DFT results

cubic VN (vanadium mononitride) in Fm-3m, under (111)[11-2] shear, all other stress components relaxed; r2SCAN meta-GGA (remark: this method missed its lab check; in r2SCAN the structure is unstable, or nearly so, even before it's strained; another distortion may set in much earlier; earlier instabilities weren't tested); ideal shear strength τ_max (first peak of true stress vs. strain): 51.5 GPa; ratio of ideal shear strength to shear modulus: 0.260
BAs in F-43m, under a constant hydrostatic tension of 2 GPa, in shear on (111) along [11-2], other stresses relaxed, stress and strain counted from the hydrostatic state; DFT (PBEsol) (remark: not checked against measurements; another distortion may set in much earlier); ideal shear strength τ_max (first peak of true stress vs. strain): 18.4 GPa; engineering shear strain at peak shear stress: 49 %